Calculated properties

2×1-reconstructed Si(001), otherwise H-terminated, reaction Si3H8(g) → Si2H5* + SiH3* (dissociative adsorption) at the two atoms of one dimer (bare Si and bare Si), 2.36 nm² surface cell
functional: r2SCAN+rVV10
smaller of the two new Si–Si bond distances in the product structure: 2.34 Å
newly formed Si–Si bond length in the product (longer of two): 2.35 Å

H-covered 4H-SiC(000-1) with bilayer steps, apart from the reacting sites, reaction SiH2Cl2(g) → SiH2Cl* + Cl* (dissociative adsorption) at two neighbouring atoms of a step's edge (bare Si and bare Si), 2.62 nm² surface cell
functional: r2SCAN+rVV10
Si-Si bond length of the newly formed bond in the product: 2.40 Å
product-state bond length of the newly formed Cl–Si bond: 2.11 Å

clean Si(001)-(2×1) surface with one Sn substituted just below the reaction site, reaction Si2H6(g) → Si2H5* + H* (dissociative adsorption) at the two atoms of one dimer (bare Si and bare Si), 2.36 nm² surface cell
functional: r2SCAN+rVV10
Si-Si bond length of the newly formed bond in the product: 2.34 Å
product-state bond length of the newly formed H–Si bond: 1.49 Å

otherwise H-covered Si0.75Ge0.25(001)-2×1, strained to the lattice of Si (−1.0%), reaction SiHCl3(g) → SiHCl2* + Cl* (dissociative adsorption) at the two atoms of one dimer (bare Si and bare Si), 2.36 nm² cell
functional: r2SCAN+rVV10
remark: one random arrangement of the alloy
Si-Si bond length of the newly formed bond in the product: 2.34 Å
product-state bond length of the newly formed Cl–Si bond: 2.08 Å

H-covered Si(001)-(2×1) whose reaction site has one P atom directly underneath, reaction Si3H8(g) + H* → SiH3* + Si2H6(g) (exchange with a surface group; the molecule's Si atom gives one of its own H atoms to the leaving group, and takes the surface's) at a surface Si atom, 2.36 nm² surface cell
functional: r2SCAN+rVV10
remark: other bonds change too
Si-Si bond length of the newly formed bond in the product: 2.34 Å
product-state bond length of the newly formed Si–H bond: 1.49 Å

H-terminated Si$_{0.5}$Ge$_{0.5}$(001)-(2×1) apart from the reaction site, reaction Si2H6(g) → SiH3* + SiH3* (dissociative adsorption) at the two atoms of one dimer (bare Si and bare Si), 2.46 nm² surface cell
functional: r2SCAN+rVV10
remark: one random arrangement of the alloy
smaller of the two new Si–Si bond distances in the product structure: 2.33 Å
newly formed Si–Si bond length in the product (longer of two): 2.34 Å

clean Si(001)-2×1 with one As atom at the nearest top-layer site of the same type, not bonded to the site, reaction Si2H6(g) → Si2H5* + H* (dissociative adsorption) at the two atoms of one dimer (bare Si and bare Si), 2.36 nm² surface cell
functional: r2SCAN+rVV10
Si-Si bond length of the newly formed bond in the product: 2.34 Å
product-state bond length of the newly formed H–Si bond: 1.49 Å

H-precovered Si$_{0.25}$Ge$_{0.75}$(001)-(2×1), reaction site excepted, under −3.0% epitaxial strain to match Si, reaction Si2H6(g) → SiH3* + SiH3* (dissociative adsorption) at the two atoms of one dimer (bare Si and bare Si), 2.36 nm² surface cell
functional: r2SCAN+rVV10
remark: one random arrangement of the alloy
smaller of the two new Si–Si bond distances in the product structure: 2.33 Å
newly formed Si–Si bond length in the product (longer of two): 2.35 Å